Cu21Mn3Si3O12(PO4)5 [P3]; r²SCAN; atomic volume: 11.7 Å³/atom